Crystal & Space group & System & Functional & Remark & Electron affinity [eV] \\
\hline
Ca2Zr3O8 (100) surface & C2/m, monoclinic & 5.2 Å thick & DFT-PBEsol & - & 0.86 \\
H2P2ZrO6 & - & substitutional N impurity at the O site (N_O) in a sheet, on 1 of 18 sublattice sites & HISS & doubtful & 3.79 \\
Ba3Lu2O6 & I4/mmm & (101) surface, 8.4 Å film & hybrid DFT (HSE06) & - & 1.14 \\
V2Sn3S10 & C2/m & sheet, 1 layer & rVV10 & - & 6.15 \\
CaMg2S3 & P-3m1 & (10-10) surface, 9.8 Å film & hybrid DFT (HSE06) & - & 3.20 \\
CdPbAsP (010) surface & Cc, monoclinic & 12.9 Å thick & r2SCANh & - & 4.54 \\
InSbO3 & - & two-dimensional crystal & hybrid DFT (HSE06) & - & 1.86 \\
ordered SnS0.2Se0.8 (001) surface & I4/mmm, tetragonal & 14.8 Å thick & HISS & - & 3.76 \\